Calculated properties

Q: What does r²SCAN0 give for SnGeO4 (I-4m2) (+2% biaxial strain in the (001) plane, other dimensions held)?
A: The calculated band-gap energy is 3.97 eV.